DFT results

Crystal	Symmetry	Functional	Volume [Å^3/atom]
Hg2BiBr	R-3m	r²SCAN	30